Computed values

| Formula | Symmetry | Case | Method | Remark | Result |
|---|---|---|---|---|---|
| 4H-SiC | P63mc | S migration by the vacancy mechanism, path: the lowest for long-range travel within one plane, on Si's site, paired with a vacancy of Si, charge +1 | DD-r2SCAN | a rival form or path lies close; not checked against measurements | migration volume (positive if pressure raises the barrier) 8.0 Å³ |
| fcc Pt | - | vacancy-mediated germanium diffusion on the platinum sublattice, path: the lowest for long-range travel | DFT (PBEsol) | this method missed its lab check | migration volume (positive if pressure raises the barrier) 2.3 Å³; slope of the migration barrier with tensile biaxial strain in the (111) plane (minimum over orientations) -73 meV/%; slope of the migration barrier with tensile biaxial strain in the (111) plane (maximum over orientations) 27 meV/%; slope of the migration barrier with tensile strain under uniaxial stress along [100] (minimum over orientations) -62 meV/%; slope of the migration barrier with tensile strain under uniaxial stress along [100] (maximum over orientations) 20 meV/% |
| α-Al2O3 | - | vacancy-mediated sulfur diffusion on the oxygen sublattice, path: the lowest for long-range travel within one plane, charge 0 | HSE06 hybrid DFT | a rival form or path lies close; not checked against measurements | migration volume (positive if pressure raises the barrier) 4.7 Å³; slope of the migration barrier with tensile biaxial strain in the (001) plane -164 meV/%; slope of the migration barrier with tensile strain under uniaxial stress along [100] (minimum over orientations) -85 meV/%; slope of the migration barrier with tensile strain under uniaxial stress along [100] (maximum over orientations) -42 meV/% |
| rhombohedral perovskite AlLaO3 | - | Fe_i diffusion, path: the lowest for long-range travel along one line, charge +3 | HSE06 hybrid DFT | rough, as the host's stress is far from linear; a rival form or path lies close; not checked against measurements | migration volume (positive if pressure raises the barrier) 5.7 Å³ |